Simulation summary

Si(110) with a monolayer of H (one on each outermost Si atom), etch step (*Si)(*SiH)2SiF + F2(g) → (*SiH)2SiF2 + *SiF (F2 breaking the Si-Si back bond), 1.25 nm² cell; r2SCAN+rVV10; ZPE correction to the reaction energy (separated reactants → product) 0.08 eV
clean (001) surface of silicon with 2×1 periodicity, reaction SiH3CH3(g) → SiH2CH3* + H* (dissociative adsorption; SiH2CH3 goes to the Ge atom and H to the Si atom) at neighbouring atoms of two dimers in one row (bare Si and bare Ge), 2.36 nm² cell; r2SCAN+rVV10 (remark: a state with two lone dangling bonds may have a lower, spin-polarized form); zero-point energy correction to the reaction energy from the separated reactants to the product 0.04 eV